Computed values

| Formula | Space group | Case | Method | Remark | Result |
|---|---|---|---|---|---|
| rhodium aluminide | Pm-3m | tensile loading in the [100] direction, uniaxial stress state | r2SCAN meta-GGA | past the first instability in r2SCAN | true axial stress σ_t under 57.5% tensile strain 44.7 GPa; true axial stress σ_t under 60% tensile strain 44.4 GPa; true axial stress σ_t under 62.5% tensile strain 43.8 GPa |
| elemental tin | I41/amd | white-tin structure type, loaded in tension along [001], other stresses relaxed | r2SCAN meta-GGA | past the first instability in r2SCAN | true axial stress σ_t under 5% tensile strain 2.64 GPa; true axial stress σ_t under 7.5% tensile strain 3.30 GPa; true axial stress σ_t under 10% tensile strain 3.73 GPa; true axial stress σ_t under 12.5% tensile strain 3.97 GPa; true axial stress σ_t under 15% tensile strain 4.03 GPa; true axial stress σ_t under 17.5% tensile strain 3.91 GPa |